DFT results

When tetragonal K2BaTa2O7 [I4/mmm] is calculated with PBEsol, the elastic Debye temperature is 410.4 K. We ran PBEsol on cubic LaCu3B [Pm-3m] and found that its formation energy is 0.01 eV/atom. We ran PET-OMat-S (machine-learned potential) on orthorhombic MnFe3Ni2Ge2 [Fmmm] and found that its formation energy is -0.15 eV/atom. When triclinic Ti2Sn2TeS3Se4 [P1] is calculated with TASK, the electron effective mass is 0.65 m_e. When triclinic Ag2Hg2P2Se3S5 [P1] is calculated with PBEsol+D3(BJ) (remark: doubtful: it includes the strain energy of another functional's geometry), the energy of mixing from AgHgPS4 and AgHgPSe4 in the Pc structure is 0.150 meV/atom. We ran PBEsol on tetragonal MgCdGe2As4 [I-4] and found that its calculated band gap is 0.26 eV. When cubic HfTiRu2 [Fm-3m] is calculated with mBEEF, the density of states within about 0.2 eV of the Fermi level is 0.198 states/eV per atom. We ran LDA on hexagonal Mo4GaGeC2 [P-6m2] (remark: doubtful: it includes the strain energy of another functional's geometry) and found that its formation energy is -0.17 eV/atom. When monoclinic Sn2Nb2O7 [C2/m] is calculated with PBEsol, the volume is 13.9 Å³/atom. When trigonal Li3AgAu2At6 [P31m] is calculated with HSE06, the energy of mixing from LiAgAt2 and LiAuAt2 in the P3m1 structure is 1.370 meV/atom. We ran r2SCAN on orthorhombic HgZnS2 [Pmc21] and found that its electron effective mass is 0.12 m_e. When PtPbSbO6 [P312] is calculated with MACE-MPA-0 (machine-learned potential) (remark: without LO-TO splitting), the highest zone-center phonon is 584 cm-1. We ran r2SCAN on Cr5Pt [Cmmm] (remark: doubtful) and found that its density is 9.082 g/cm³, its mean distance to the nearest neighbour is 2.599 Å, its lattice constant a is 4.222 Å, its lattice constant b is 12.64 Å, its lattice constant c is 3.117 Å and its mean distance from the Cr site to its first shell of neighbours is 2.770 Å. We ran PBEsol on orthorhombic Zn4STe3 [Pmm2] (remark: doubtful) and found that its mean electronic relative permittivity is 8.541 and its long-wavelength refractive index (mean over directions) is 2.923. We ran DD-r2SCANH on 3R-tungsten disulfide [R3m] (at 1.5 GPa) and found that its calculated band gap is 1.40 eV. As measured, WS2 (3R, R3m) at ambient pressure has an optical gap of 2.07 eV. We ran r2SCAN on Fr2NaGaCl5F [I4mm] (+5.4% shear strain between [110] and [001]) and found that its static dielectric constant is 9.3.